Crystal & Case & Method & Remark & Ns↑ − Ns↓ in the atom's PAW sphere [electrons] & p-orbital spin population in the atom's PAW sphere [electrons] & Spin-up minus spin-down d occupation in the atom's PAW sphere [electrons] \\
\hline
low-density amorphous InGaZnO4 (4.75 g/cm³) & In atom (neighbours O at 2.05, 2.09, 2.10 and 2.16 Å; H at 2.25 Å; nearest metal Ga at 3.23 Å; 2.25 Å from the defect) at an O vacancy holding one H (charge 0; as H on metal; the missing O was bonded to 2 In and 1 Ga; nearest metals Ga at 1.6 Å, In at 2.3 Å, In at 3.2 Å, Ga at 3.3 Å and In at 3.6 Å) & r²SCAN & a learned potential made the glass; this form is never the stable one in HSE06 & 0.010 & 0.006 & 0.001 \\